First-principles data

| compound | symmetry | system | functional | remark | substitution energy [eV] |
|---|---|---|---|---|---|
| orthorhombic Ga3AlAsSb3 | Pmm2 | silicon at the gallium position (next to 4 Sb), 1 of 12 replaced | PBEsol | - | 1.22 |
| monoclinic Zr6MoAg | C2/m | rhenium at the molybdenum position, 1 of 4 replaced | MS1 | doubtful: it includes the strain energy of another functional's geometry | -0.48 |